Simulation summary

With r2SCAN, we obtain for Au5HI4 [I4/mmm] a calculated band-gap energy of 0.29 eV.

Calculations on Al2Ga4N3P3 [Cm] ((100) plane strained biaxially by -4.5%, remaining dimensions unchanged) with PBE yield a calculated band-gap energy of 0.00 eV.

Calculations on CdMg3O4 [P2/m] with HSE06 yield a calculated band-gap energy of 3.33 eV.

Calculations on Al4P3As [Amm2] ((001) plane strained biaxially by +2%, remaining dimensions unchanged) with GW (G₀W₀@PBE) (remark: doubtful: the step to a band edge, which was taken from another method's bands, may not hold here) yield a calculated band-gap energy of 2.12 eV.